Calculated properties

Task: estimate the r²SCAN result for a (101) slab of PdAuAl4 (P4/mmm) (thickness t = 10.3 Å).
Answer: surface energy 1.2 J/m²

Q: What does PET-OMat-S (machine-learned potential) give for the (0001) surface of Cu3In (P63/mmc) (4.3 Å film)?
A: The surface energy is 1.0 J/m².